Calculations on monoclinic SnGe2SiO8 (Pm) with DFT (r2SCAN) yield a cell length a of 4.430 Å, a length of lattice vector b of 2.915 Å, a lattice constant c of 8.931 Å, a crystallographic density Dx of 6.049 g/cc, an average nearest-neighbor distance ⟨dNN⟩ of 1.861 Å and an average nearest-neighbor distance around Sn (CN = 6) of 2.027 Å.